Compound	Space group	System	Theory	Remark	Result
Ba5Zn5In	P-6m2	-	DFT-r2SCAN	-	shear modulus 13 GPa; Young's modulus 33 GPa
BeGeSb2	I-42d	Li interstitial	a hydrogen-like model (on r2SCAN+rVV10's band mass)	a hydrogen-like estimate	defect's donor level, below the conduction-band bottom 0.02 eV; defect's deepest level, from the nearer band edge 0.02 eV
KCu2VS4	Ama2	-	DFT-r2SCAN	-	formation energy -0.97 eV/atom
RbKCO3	P21/c	-	DFT-HSE06	-	formation energy -1.81 eV/atom
Ag7V18O48	P1	-	r2SCAN+U	the magnetic order is undecided	net magnetic moment 0.01 μB/atom
ordered Mg0.25Hg0.75Te	I-42m	-	r2SCAN+rVV10	-	shear modulus 13 GPa; Young's modulus 36 GPa
Nb5N6(11-20) surface	P63/mcm	-	DFT-r2SCAN	-	surface energy 2.25 J/m2
HoAsSe	Pnma	-	DFT-r2SCAN	-	volume 22.0 Å³/atom